crystal & case & method & remark & result \\
\hline
gas-phase reaction Fe(C6H6)(C4H6) → Fe(C4H6) + C6H6 & C4H6: butadiene & ωB97M-V//PBE0-D3(BJ) & not checked against measurements; unsure, as CCSD(T) disagrees & bond dissociation enthalpy (BDE) at 298 K 167.5 kJ/mol; ΔG$_{rxn}$ at 298 K and 1 bar 107 kJ/mol; ΔG$_{rxn}$ at 500 K and 1 bar 65 kJ/mol; ΔG$_{rxn}$ at 700 K and 1 bar 23 kJ/mol \\
reaction Cu(Me-amd)* → Cu* + Me-amd* on Cu(111) & Me-amd: N,N'-dimethylacetamidinate & RPBE//rev-vdW-DF2 & the saddle has no imaginary mode on a rigid slab & activation barrier relative to the adsorbed reactant 0.13 eV; transition-state energy relative to the gas-phase reactant -1.34 eV \\